First-principles data

[DFT (r2SCAN)] Pb4SnTeS4 (No. 160), V_S⁰: net magnetic moment of the vacancy supercell relative to the pristine supercell = 0.00 μB
[r2SCAN+rVV10] Pb4Bi2Te7 (No. 166), V_Te⁰: net magnetic moment of the vacancy supercell relative to the pristine supercell = 0.00 μB
[DFT (r2SCAN)] NaPd3S4 (Pm-3n), neutral S vacancy: net magnetic moment of the vacancy supercell relative to the pristine supercell = 0.00 μB
[r2SCAN+rVV10] PbTeO3 (No. 11), V_O⁰: net magnetic moment of the vacancy supercell relative to the pristine supercell = 0.00 μB